First-principles data

AlGaS3 (space group #160) by r²SCAN+rVV10 => energy cost of exfoliation per unit area (ΔE_exf) 24.5 meV/Å²
Sn(OH)F3 (space group P21/m) by r²SCAN+rVV10 => energy cost of exfoliation per unit area (ΔE_exf) 25.9 meV/Å², exfoliation energy excluding the vdW contribution 13.1 meV/Å²
Bi2Pt3Te4 (space group P-3m1) by r²SCAN+D4 => energy cost of exfoliation per unit area (ΔE_exf) 40.2 meV/Å², exfoliation energy excluding the vdW contribution 20.4 meV/Å²
CoSi2O5 (space group #12) by r²SCAN+U+rVV10 => energy cost of exfoliation per unit area (ΔE_exf) 12.6 meV/Å²